- Rb5CoO2Se [P4/mmm]: r2SCAN+rVV10 number of electrons in occupied 4p states per Se atom 5.3, centre of gravity of the occupied Se 4p states with respect to the top of the valence band -2.23 eV
- Yb6RuO12 [R-3]: DFT-r2SCAN number of electrons in occupied 5d states per Yb atom 1.2, normalized first moment of the occupied Yb 5d projected density of states about E_F -3.11 eV, number of electrons in occupied 4f states per Yb atom 13, normalized first moment of the occupied Yb 4f projected density of states about E_F -1.57 eV, number of electrons in occupied 4d states per Ru atom 5.5, normalized first moment of the occupied Ru 4d projected density of states about E_F -3.98 eV
- Pt2SrO4 [I41/a, no. 88]: DFT-r2SCAN number of electrons in occupied 5d states per Pt atom 8.0, normalized first moment of the occupied Pt 5d projected density of states about E_F -3.32 eV, number of electrons in occupied 2p states per O atom 5.0, normalized first moment of the occupied O 2p projected density of states about E_F -3.88 eV
- Eu2CuS2O12H4 [P21/c, no. 14]: r2SCAN+U number of electrons in occupied 5d states per Eu atom 1.1, centre of gravity of the occupied Eu 5d states with respect to the top of the valence band -4.39 eV, number of electrons in occupied 4f states per Eu atom 6.2, centre of gravity of the occupied Eu 4f states with respect to the top of the valence band -1.20 eV, number of electrons in occupied 3d states per Cu atom 9.2, centre of gravity of the occupied Cu 3d states with respect to the top of the valence band -3.45 eV
- Al3Ni2Y [P6/mmm, no. 191]: DFT-r2SCAN number of electrons in occupied 4d states per Y atom 2.1, normalized first moment of the occupied Y 4d projected density of states about E_F -2.19 eV, number of electrons in occupied 3d states per Ni atom 8.9, normalized first moment of the occupied Ni 3d projected density of states about E_F -1.98 eV, number of electrons in occupied 3p states per Al atom 2.4, normalized first moment of the occupied Al 3p projected density of states about E_F -3.41 eV
- Mo2GaNaO8 [C2/c, no. 15]: DFT-r2SCAN number of electrons in occupied 2p states per O atom 4.8, centre of gravity of the occupied O 2p states with respect to the top of the valence band -1.79 eV
- GaIrZr [Pnma, no. 62]: DFT-r2SCAN number of electrons in occupied 4p states per Ga atom 2.3, normalized first moment of the occupied Ga 4p projected density of states about E_F -3.54 eV
- Ir3Co2V4 [C2/m, no. 12]: DFT-r2SCAN number of electrons in occupied 3d states per V atom 3.9, normalized first moment of the occupied V 3d projected density of states about E_F -2.14 eV, number of electrons in occupied 3d states per Co atom 7.8, normalized first moment of the occupied Co 3d projected density of states about E_F -2.07 eV, number of electrons in occupied 5d states per Ir atom 7.9, normalized first moment of the occupied Ir 5d projected density of states about E_F -3.73 eV
- ZnCu5Ge [C2/c, no. 15]: DFT-r2SCAN number of electrons in occupied 4p states per Ge atom 3.4, normalized first moment of the occupied Ge 4p projected density of states about E_F -4.14 eV
- Ru2TaMg [P4/mmm, no. 123]: DFT-r2SCAN number of electrons in occupied 5d states per Ta atom 3.8, normalized first moment of the occupied Ta 5d projected density of states about E_F -3.00 eV, number of electrons in occupied 4d states per Ru atom 7.6, normalized first moment of the occupied Ru 4d projected density of states about E_F -2.13 eV
- NbOICl2 [C2, no. 5]: r2SCAN+rVV10 number of electrons in occupied 4d states per Nb atom 3.0, centre of gravity of the occupied Nb 4d states with respect to the top of the valence band -3.95 eV, number of electrons in occupied 2p states per O atom 4.7, centre of gravity of the occupied O 2p states with respect to the top of the valence band -3.85 eV, number of electrons in occupied 5p states per I atom 5.1, centre of gravity of the occupied I 5p states with respect to the top of the valence band -1.49 eV
- ZnFe14Cr [Cmmm, no. 65]: DFT-r2SCAN number of electrons in occupied 3d states per Cr atom 5.0, normalized first moment of the occupied Cr 3d projected density of states about E_F -3.20 eV, number of electrons in occupied 3d states per Fe atom 6.8, normalized first moment of the occupied Fe 3d projected density of states about E_F -2.50 eV, number of electrons in occupied 3d states per Zn atom 9.9, normalized first moment of the occupied Zn 3d projected density of states about E_F -7.59 eV
- IrCr3B3 [Cmcm, no. 63]: DFT-r2SCAN number of electrons in occupied 3d states per Cr atom 5.0, normalized first moment of the occupied Cr 3d projected density of states about E_F -2.56 eV, number of electrons in occupied 5d states per Ir atom 7.8, normalized first moment of the occupied Ir 5d projected density of states about E_F -4.50 eV, number of electrons in occupied 2p states per B atom 2.6, normalized first moment of the occupied B 2p projected density of states about E_F -5.31 eV
- AuY6Te2 [Pnma, no. 62]: r2SCAN+rVV10 number of electrons in occupied 4d states per Y atom 2.1, normalized first moment of the occupied Y 4d projected density of states about E_F -1.74 eV, number of electrons in occupied 5d states per Au atom 9.5, normalized first moment of the occupied Au 5d projected density of states about E_F -5.16 eV, number of electrons in occupied 5s states per Te atom 1.6, normalized first moment of the occupied Te 5s projected density of states about E_F -12.53 eV
- Cu5Cr2O18P4 [C2/m, no. 12]: r2SCAN+U number of electrons in occupied 2p states per O atom 5.1, centre of gravity of the occupied O 2p states with respect to the top of the valence band -3.71 eV
- C24H32N2O4 [P-1, no. 2]: r2SCAN+rVV10 number of electrons in occupied 2p states per C atom 2.8, centre of gravity of the occupied C 2p states with respect to the top of the valence band -5.27 eV, number of electrons in occupied 1s states per H atom 0.7, centre of gravity of the occupied H 1s states with respect to the top of the valence band -5.66 eV, number of electrons in occupied 2p states per O atom 4.5, centre of gravity of the occupied O 2p states with respect to the top of the valence band -4.96 eV
- MnLiSb [P4/nmm, no. 129]: DFT-r2SCAN number of electrons in occupied 3d states per Mn atom 5.5, centre of gravity of the occupied Mn 3d states with respect to the top of the valence band -3.30 eV, number of electrons in occupied 5s states per Sb atom 1.7, centre of gravity of the occupied Sb 5s states with respect to the top of the valence band -9.33 eV, number of electrons in occupied 5p states per Sb atom 4.6, centre of gravity of the occupied Sb 5p states with respect to the top of the valence band -2.34 eV
- KSr2AcS4 [P2/m]: r2SCAN+rVV10 number of electrons in occupied 3p states per K atom 6.0, centre of gravity of the occupied K 3p states with respect to the top of the valence band -12.24 eV, number of electrons in occupied 6d states per Ac atom 1.8, number of electrons in occupied 5f states per Ac atom 0.5, centre of gravity of the occupied Ac 5f states with respect to the top of the valence band -2.18 eV, number of electrons in occupied 3p states per S atom 5.2
- Bi2RuTi4 [I4/mcm, no. 140]: DFT-r2SCAN number of electrons in occupied 3d states per Ti atom 2.9, normalized first moment of the occupied Ti 3d projected density of states about E_F -1.75 eV, number of electrons in occupied 4d states per Ru atom 7.3, normalized first moment of the occupied Ru 4d projected density of states about E_F -3.13 eV, number of electrons in occupied 6s states per Bi atom 1.7, normalized first moment of the occupied Bi 6s projected density of states about E_F -11.38 eV
- NbRh5Zn2 [I4/mmm]: DFT-r2SCAN number of electrons in occupied 4d states per Nb atom 4.0, normalized first moment of the occupied Nb 4d projected density of states about E_F -3.14 eV, number of electrons in occupied 4d states per Rh atom 8.4, normalized first moment of the occupied Rh 4d projected density of states about E_F -2.72 eV, number of electrons in occupied 3d states per Zn atom 10, normalized first moment of the occupied Zn 3d projected density of states about E_F -7.13 eV
- Na3Cr2ZrS6 [C2/m]: DFT-r2SCAN number of electrons in occupied 3d states per Cr atom 4.7, normalized first moment of the occupied Cr 3d projected density of states about E_F -3.11 eV, number of electrons in occupied 4d states per Zr atom 2.6, number of electrons in occupied 3p states per S atom 4.9, normalized first moment of the occupied S 3p projected density of states about E_F -4.17 eV
- Co6TmGe6 [P6/mmm, no. 191]: DFT-r2SCAN number of electrons in occupied 4p states per Ge atom 2.9, normalized first moment of the occupied Ge 4p projected density of states about E_F -4.23 eV
- Ru7Ca2O18 [P-1, no. 2]: DFT-r2SCAN number of electrons in occupied 4d states per Ru atom 5.7, centre of gravity of the occupied Ru 4d states with respect to the top of the valence band -4.14 eV, number of electrons in occupied 2p states per O atom 4.8, centre of gravity of the occupied O 2p states with respect to the top of the valence band -4.33 eV
- FeTi5P6O24 [P1, no. 1]: r2SCAN+U number of electrons in occupied 3d states per Fe atom 6.1, centre of gravity of the occupied Fe 3d states with respect to the top of the valence band -3.50 eV, number of electrons in occupied 3d states per Ti atom 2.0, centre of gravity of the occupied Ti 3d states with respect to the top of the valence band -4.12 eV, number of electrons in occupied 3p states per P atom 1.0, centre of gravity of the occupied P 3p states with respect to the top of the valence band -7.61 eV